DFT results

compound	case	method	remark	result
S substituting for Si at the coincidence interface of Si-terminated CoSi2(111) with N-terminated wurtzite AlN(000-1)	substitutional solute on the Si sublattice at 1.4 Å from the interfacial plane, 1.10 nm² per solute, 9:13 supercell matching, rotation 13.9°, in-plane strain in AlN of 0.7% and 0.7%	r²SCAN	not checked against measurements; an idealized interface, with no sites tried inside the AlN; the solute relaxes over 1 Å off that site	segregation energy relative to a substitutional site in bulk CoSi₂ (negative = favorable segregation) 0.22 eV
substitution of Si by Co at the coincidence interface formed by the Si-terminated (111) surface of CoSi₂ and the (0001) surface of Ru	antisite coverage of one per 0.86 nm², surface unit cells matched 7:13, relative rotation 5.2°, 2% and 2% strain on Ru	r²SCAN	not checked against measurements; an idealized interface, with no sites tried inside the Ru; the antisite atom relaxes over 1 Å off that site	E_seg,min (from a substitutional site in bulk CoSi₂, negative if bound) -0.16 eV
P on the Co site at the Σ11 (113)[11̄0] symmetric tilt grain boundary in fluorite CoSi₂	area per solute atom of 0.94 nm²	r²SCAN	not checked against measurements; the solute relaxes over 1 Å off that site	E_seg,min (from a substitutional site in bulk CoSi₂, negative if bound) -0.30 eV
Sb substituting for Si at the coincidence interface of Si-terminated CoSi2(111) with β-Si3N4(0001)	substituting on the most compressed Si site, one solute atom per 0.49 nm², matched at 4:1 surface cells, rotated by 0°, Si3N4 strained by -1.2% and -1.2%	r²SCAN	not checked against measurements; an idealized interface, with no sites tried inside the Si3N4	segregation energy relative to a substitutional site in bulk CoSi₂ (negative = favorable segregation) 1.62 eV
Co substituting for Si at the coincidence interface of Si-terminated CoSi2(111) with Si-terminated 3C-SiC(111)	substituting on the most open Si site, one antisite atom per 1.10 nm², matched at 9:13 surface cells, rotated by 13.9°, SiC strained by 1.5% and 1.5%	r²SCAN	not checked against measurements; an idealized interface, with no sites tried inside the SiC; the antisite atom relaxes over 1 Å off that site	segregation energy relative to a substitutional site in bulk CoSi₂ (negative = favorable segregation) 0.47 eV
Cl substituting for Co at the coincidence interface of Si-terminated CoSi2(111) with N-terminated WC-type TaN(0001)	substituting for Co 1.1 Å from the interface plane, one solute atom per 0.86 nm², matched at 7:12 surface cells, rotated by 10.9°, TaN strained by -2.2% and -2.2%	r²SCAN	not checked against measurements; an idealized interface, with no sites tried inside the TaN; a lower structure may exist; the clean interface may be only metastable	segregation energy relative to a substitutional site in bulk CoSi₂ (negative = favorable segregation) -1.44 eV
Si substituting for Co at the coincidence interface of Si-terminated CoSi2(111) with Ti(0001)	antisite coverage of one per 0.86 nm², surface unit cells matched 7:12, relative rotation 10.9°, -2.2% and -2.2% strain on Ti	PBEsol	not checked against measurements; an idealized interface, with no sites tried inside the Ti; the partner has distorted; the interface was relaxed in a higher electronic state	E_seg,min (from a substitutional site in bulk CoSi₂, negative if bound) -0.40 eV
Si substituting for Co at the coincidence interface of Si-terminated CoSi2(111) with bcc Ta(110)	substituting on the most open Co site, one antisite atom per 1.22 nm², matched at 5:8 surface cells, rotated by 24.7°, Ta strained by 0.5% and -1.5%	r²SCAN	not checked against measurements; an idealized interface, with no sites tried inside the Ta	segregation energy relative to a substitutional site in bulk CoSi₂ (negative = favorable segregation) -0.04 eV
B substituting for Si at the coincidence interface of Si-terminated CoSi2(111) with two sheets of graphene	substituting for Si 4.6 Å from the interface plane, one solute atom per 1.10 nm², matched at 3:7 surface cells, rotated by 10.9°, graphene strained by 0.1% and 0.1%	r2SCAN+rVV10	not checked against measurements; an idealized interface, with no sites tried inside the graphene	segregation energy relative to a substitutional site in bulk CoSi₂ (negative = favorable segregation) -0.65 eV